Calculated properties

We ran r2SCAN on a (0001) slab of trigonal Li2Sc2Zr5N8 (space group P-3m1) and found that its electron work function is 1.4 eV.

We ran r²SCAN with independent particles and G0W0's gap, at 193 nm on β-zinc tetraborate (gap: G0W0, wavelength: 193, thickness: 500) and found that its refractive index n at 193 nm (below the direct band gap) is 1.77 and its double refraction at 193 nm (if that is longer than the direct-gap wavelength) is 0.027.

We ran r²SCAN+rVV10 on monoclinic Cu4NiPt4IrTe11I4 (space group C2/m) and found that its highest magnetic moment on any atom is 0.32 μ_B, its μ_0M_s is 0.00 T, its absolute DOS spin polarization at EF is 0.00 % and its energy of the lowest non-ferromagnetic order relative to the ferromagnetic state is -5 meV per magnetic atom.

When trigonal Na11Zr24N36 (space group P-31m) is calculated with r2SCAN, the rigidity modulus is 81 GPa and the Young's modulus E is 203 GPa.